First-principles data

With r2SCAN, we obtain for intermetallic CaAu₄Zn (space group Cmcm) a mean Bader basin volume (Ca) of 13.0 Å³, a mean Bader basin volume (Au) of 22.6 Å³ and a mean Bader basin volume (Zn) of 12.7 Å³.

With r2SCAN+U+rVV10, we obtain for Na3Tl3MnI8 (space group R-3m) a mean Bader basin volume (Na) of 10.2 Å³, a mean Bader basin volume (Tl) of 33.7 Å³, a mean Bader basin volume (Mn) of 14.3 Å³ and a mean Bader basin volume (I) of 51.1 Å³.

With r2SCAN, we obtain for HfAgAu4 (space group C2/m) a mean Bader basin volume (Hf) of 13.0 Å³, a mean Bader basin volume (Ag) of 15.6 Å³ and a mean Bader basin volume (Au) of 19.9 Å³.

Calculations on Pb₆Bi₂Po₂S₇ (space group R-3m) with r2SCAN+rVV10 yield a mean Bader basin volume (Pb) of 24.5 Å³, a mean Bader basin volume (Bi) of 26.1 Å³, a mean Bader basin volume (Po) of 41.5 Å³ and a mean Bader basin volume (S) of 28.1 Å³.

With r2SCAN, we obtain for calcium rhodium palladium phosphide (Ca₂RhPdP₂) (space group Pmc2₁) a mean Bader basin volume (Ca) of 13.3 Å³, a mean Bader basin volume (Rh) of 22.7 Å³, a mean Bader basin volume (Pd) of 23.0 Å³ and a mean Bader basin volume (P) of 22.4 Å³.

Calculations on intermetallic Y₂Ru₃Ir (space group P6₃/mmc) with r2SCAN yield a mean Bader basin volume (Y) of 14.1 Å³, a mean Bader basin volume (Ru) of 18.6 Å³ and a mean Bader basin volume (Ir) of 21.9 Å³.

Calculations on mercury thallium antimonide (Hg₂Tl₆Sb) (space group P-62m) with r2SCAN yield a mean Bader basin volume (Hg) of 30.5 Å³, a mean Bader basin volume (Tl) of 30.6 Å³ and a mean Bader basin volume (Sb) of 31.7 Å³.

With r2SCAN+rVV10, we obtain for C₁₄H₈F₁₂FeP₂ (space group C2/c) a mean Bader basin volume (Fe) of 10.4 Å³, a mean Bader basin volume (C) of 9.1 Å³, a mean Bader basin volume (P) of 17.0 Å³, a mean Bader basin volume (H) of 6.2 Å³ and a mean Bader basin volume (F) of 14.7 Å³.

With r2SCAN+rVV10, we obtain for LiTlY2Cl8 (space group P2/m) a mean Bader basin volume (Li) of 4.1 Å³, a mean Bader basin volume (Tl) of 30.0 Å³, a mean Bader basin volume (Y) of 14.3 Å³ and a mean Bader basin volume (Cl) of 33.6 Å³.

Calculations on cesium thallium scandium iodide (Cs₂TlScI₆) (space group R-3) with r2SCAN+rVV10 yield a mean Bader basin volume (Cs) of 43.5 Å³, a mean Bader basin volume (Tl) of 31.7 Å³, a mean Bader basin volume (Sc) of 11.4 Å³ and a mean Bader basin volume (I) of 53.5 Å³.

With r2SCAN, we obtain for Y4Pd3Pt (space group Pmm2) a mean Bader basin volume (Y) of 15.9 Å³, a mean Bader basin volume (Pd) of 28.0 Å³ and a mean Bader basin volume (Pt) of 30.3 Å³.

With r2SCAN, we obtain for BaSrCeBiO6 (space group P-1) a mean Bader basin volume (Ba) of 23.4 Å³, a mean Bader basin volume (Sr) of 17.9 Å³, a mean Bader basin volume (Ce) of 15.6 Å³, a mean Bader basin volume (Bi) of 14.9 Å³ and a mean Bader basin volume (O) of 15.4 Å³.

With r2SCAN, we obtain for Cd3O2(SO4) (space group P-1) a mean Bader basin volume (Cd) of 16.3 Å³, a mean Bader basin volume (S) of 3.6 Å³ and a mean Bader basin volume (O) of 14.6 Å³.

With r2SCAN, we obtain for lanthanum palladium oxide (La₃PdO₆) (space group R-3) a mean Bader basin volume (La) of 18.6 Å³, a mean Bader basin volume (Pd) of 13.4 Å³ and a mean Bader basin volume (O) of 14.3 Å³.

With r2SCAN+rVV10, we obtain for calcium yttrium scandium telluride (Ca₃YSc₃Te₈) (space group R-3m) a mean Bader basin volume (Ca) of 14.4 Å³, a mean Bader basin volume (Y) of 16.3 Å³, a mean Bader basin volume (Sc) of 12.4 Å³ and a mean Bader basin volume (Te) of 43.8 Å³.

With r2SCAN, we obtain for Pt7In (space group Fm-3m) a mean Bader basin volume (Pt) of 16.2 Å³ and a mean Bader basin volume (In) of 12.4 Å³.

Calculations on intermetallic SrCaPt₂ (space group P-6m2) with r2SCAN yield a mean Bader basin volume (Sr) of 19.2 Å³, a mean Bader basin volume (Ca) of 15.0 Å³ and a mean Bader basin volume (Pt) of 34.6 Å³.

Calculations on intermetallic SrMg₄In₄ (space group P4₂/nmc) with r2SCAN yield a mean Bader basin volume (Sr) of 23.8 Å³, a mean Bader basin volume (Mg) of 9.1 Å³ and a mean Bader basin volume (In) of 44.9 Å³.

Calculations on rubidium iridium fluoride (Rb₄IrF₁₀) (space group I4/m) with r2SCAN yield a mean Bader basin volume (Rb) of 25.8 Å³, a mean Bader basin volume (Ir) of 10.3 Å³ and a mean Bader basin volume (F) of 15.2 Å³.

Calculations on C₁₄H₁₄N₂O₄S (space group P-1) with r2SCAN+rVV10 yield a mean Bader basin volume (C) of 10.4 Å³, a mean Bader basin volume (H) of 6.2 Å³, a mean Bader basin volume (O) of 17.2 Å³, a mean Bader basin volume (N) of 10.1 Å³ and a mean Bader basin volume (S) of 5.7 Å³.

Calculations on intermetallic ScAu (space group Pnma) with r2SCAN yield a mean Bader basin volume (Sc) of 11.4 Å³ and a mean Bader basin volume (Au) of 28.7 Å³.

With r2SCAN, we obtain for intermetallic CaPt₄Au₈ (space group I4/mmm) a mean Bader basin volume (Ca) of 13.5 Å³, a mean Bader basin volume (Pt) of 17.4 Å³ and a mean Bader basin volume (Au) of 19.5 Å³.

Calculations on barium manganese carbonate (space group R-3) with r2SCAN+U yield a mean Bader basin volume (Ba) of 24.4 Å³, a mean Bader basin volume (Mn) of 9.8 Å³, a mean Bader basin volume (C) of 3.4 Å³ and a mean Bader basin volume (O) of 14.8 Å³.

Calculations on lithium barium gold oxide (LiBa₄AuO₆) (space group Cmcm) with r2SCAN yield a mean Bader basin volume (Li) of 3.4 Å³, a mean Bader basin volume (Ba) of 24.2 Å³, a mean Bader basin volume (Au) of 19.7 Å³ and a mean Bader basin volume (O) of 15.7 Å³.